Calculated properties

At the r2SCAN-D4//ωB97X-D3(BJ) level, the gas-phase reaction MoCp2 + C6H5OH → MoH(OC6H5)Cp2 (second reactant: a molecular model of a phenolic hydroxyl; surface modeled: an oxidised carbon mask, or a resist) (remark: not checked against measurements) shows a singlet TS enthalpy relative to isolated reactants (T = 298 K) of 15.4 kJ/mol.